Simulation summary

With DD-PBE0 on HSE06 geometries, we obtain for a defect pair of sulfur substituting for oxygen and tin substituting for silicon in α-quartz SiO₂ (space group P3₂21) (charge +3, spin 1/2, about C1 symmetry, nucleus: Si with 4 O at 1.57 to 1.75 Å, 2.95 Å from the atom with the most spin) (remark: the isotropic part lacks core polarization) an isotropic part of the ²⁹Si hyperfine tensor of 2.53 MHz and an axial component b of the ²⁹Si hyperfine tensor (A∥ = a + 2b) of -0.35 MHz.

Calculations on Zn on Si's site next to interstitial Ni in diamond cubic Si (space group Fd-3m) (charge -1, spin 1/2, about Cs symmetry, nucleus: Si with 1 Ni at 2.30 Å and 4 Si at 2.35 to 2.45 Å, 2.3 Å from the atom with the most spin) with DD-PBE0 on HSE06 geometries (remark: the isotropic part lacks core polarization) yield an isotropic part of the ²⁹Si hyperfine tensor of -6.12 MHz and an axial component b of the ²⁹Si hyperfine tensor (A∥ = a + 2b) of -8.31 MHz.

With hybrid DFT (HSE06), we obtain for a defect pair of a silicon-on-nitrogen antisite defect and a silicon-on-nitrogen antisite defect in beta-Si₃N₄ (charge -1, spin 1/2, on the N site with 3 Si at a mean 1.73 Å and the N site with 3 Si at a mean 1.73 Å, about C1 symmetry, nucleus: Si with 3 N at 1.73 Å and 1 Si at 2.19 Å, 3.81 Å from the atom with the most spin) (remark: this charge is never the stable one; the isotropic part lacks core polarization) an isotropic part of the ²⁹Si hyperfine tensor of -36.9 MHz and an axial component b of the ²⁹Si hyperfine tensor (A∥ = a + 2b) of -1.82 MHz.

With r2SCAN on HSE06 geometries, we obtain for ruthenium substituting for silicon in 3C-SiC (3C polytype, charge +1, spin 1/2, about D2d symmetry, nucleus: Si with 4 C at 1.88 to 1.90 Å, 3.12 Å from the atom with the most spin, mean of 8 alike) (remark: the isotropic part lacks core polarization) an isotropic part of the ²⁹Si hyperfine tensor of -6.10 MHz and an axial component b of the ²⁹Si hyperfine tensor (A∥ = a + 2b) of -1.21 MHz.

Calculations on a defect pair of phosphorus substituting for silicon and an oxygen vacancy defect in zircon-type ZrSiO₄ (charge 0, spin 1/2, about Cs symmetry, nucleus: Si with 4 O at 1.63 Å, 3.62 Å from the atom with the most spin) with PBEsol on HSE06 geometries (remark: the isotropic part lacks core polarization) yield an isotropic part of the ²⁹Si hyperfine tensor of -32.9 MHz and an axial component b of the ²⁹Si hyperfine tensor (A∥ = a + 2b) of -0.70 MHz.